Computed values

With vdW-DF2, we obtain for Zn2LuYP2O2 (P2/m) (remark: doubtful: it includes the strain energy of another functional's geometry) a mixing enthalpy with respect to R-3m LuZnPO and R-3m YZnPO of -0.142 meV atom⁻¹.